Simulation summary

DFT (PBEsol) gives HfNiGe (space group F-43m, #216) (under biaxial strain of -3.6% in the (001) plane, other dimensions fixed) a mean nearest-neighbour distance of 2.444 Å, a distance from nickel to the closest atom in its first coordination shell of 2.444 Å and a first-shell Ni bond distance (max.) of 2.444 Å. r2SCAN meta-GGA gives AlVC2 (space group R-3m) a resistivity–mean free path product in the basal plane of 12.91 10⁻¹⁶ Ω m² and a (ρλ)_c of 17.60 10⁻¹⁶ Ω m². DFT (PBEsol) gives rocksalt RbF (space group Fm-3m, #225) a compression modulus of 29 GPa. Experiment gives it a bulk modulus of 26.2 GPa. DFT (PBEsol) predicts that wurtzite BP (uniaxial [0001] strain of +1%) has a transverse elastic wave velocity in the polycrystal of 7.375 km s⁻¹ and a Debye temperature ΘD from the average sound velocity of 1062 K. Experiment gives unstrained BP (zincblende, F-43m) a Debye temperature of 1025 K.